DFT results

Calculations on B2 NiAl (110) in Pm-3m (6.1 Å slab) with DFT-LDA yield a density of states within about 0.2 eV of the Fermi level of 0.542 states/eV per atom. With GGA-PBE, we obtain for a (11-20) slab of Cd4HgS5 (cadmium mercury sulfide) in R3m (6.3 Å slab) a mean distance to the nearest neighbour of 2.512 Å, a distance between the film's outermost nuclei of 4.555 Å and a shortest distance between two atoms of 2.481 Å. With GGA-PBEsol, we obtain for In3Ga2P3As2 in Imm2 a bulk modulus of 67 GPa. With GGA-PBE, we obtain for intermetallic Mo2Fe (001) in Fmmm (19.3 Å slab) a spin polarisation near the Fermi level of 0.14 %. With GGA-PBEsol, we obtain for B4N3P (010) in Cm (5.2 Å slab) a calculated smallest direct gap of 1.442 eV. Calculations on Se substituting for Bi in Zr2Rh2BiSb in R3m (1 in 4) with GGA-PBE yield a lattice constant a of 4.494 Å, a lattice constant c of 22.05 Å, a mean distance from the doped site to its 4 nearest neighbours of 2.720 Å and a change in volume per atom of -1.173 %. Calculations on Li2Zn2PAs (11-20) in R3m (4.1 Å slab) with PET-OMat-S (machine-learned potential) yield a surface energy of 0.43 J/m2. Calculations on fcc Co (110) (8.7 Å slab) with GGA-PBE yield a work function of 4.43 eV. As measured, Co (fcc, Fm-3m) has a work function of 5 eV. With vdW-DF-C09, we obtain for the P_{S} defect (next to 3 Nb) in NbWS2Se2 in P3m1 (on 1 of 8 sublattice sites) (remark: doubtful: it includes the strain energy of another functional's geometry) a substitution energy of 2.12 eV. Calculations on a neutral Te vacancy (next to 6 Ga) in a sheet of GeGa2Te4 (28-atom cell) with GGA-PBEsol yield a height between the outermost atoms of 10.45 Å, a mean outward shift of the defect site's first shell of neighbours of 0.153 Å and a largest shift of a host atom of 0.290 Å. Calculations on a (11-20) slab of BaAgAs (barium silver arsenide) in P6_3/mmc (9.1 Å slab) with r2SCAN meta-GGA yield an ionization potential of 3.43 eV. With GGA-PBEsol, we obtain for the (110) surface of ScTaRu2 in Fm-3m (4.4 Å film) a calculated band gap of 0.00 eV.